Calculated properties

Ba2IrPtSe6 [Fm-3m] / PBEsol / enthalpy of formation: -0.7 eV atom⁻¹
Al₄Ga₂As₃Sb₃ [No. 156] / PBEsol / enthalpy of formation: -0.2 eV atom⁻¹
Ir₁₀NbZr [No. 12] / PBEsol / enthalpy of formation: -0.4 eV atom⁻¹
InCuAgTe₃ [No. 8] / LDA / enthalpy of formation: 0.0 eV atom⁻¹
Ag5Cu2 [I4/mmm] / HSE06 / enthalpy of formation: 0.0 eV atom⁻¹
Sb₂S₂Se [No. 71] / WC / enthalpy of formation: -0.2 eV atom⁻¹
PtGe₄S₂Te₃ [No. 8] / PBEsol / enthalpy of formation: -0.1 eV atom⁻¹
GeMoF6 [R-3] / PBEsol / enthalpy of formation: -2.2 eV atom⁻¹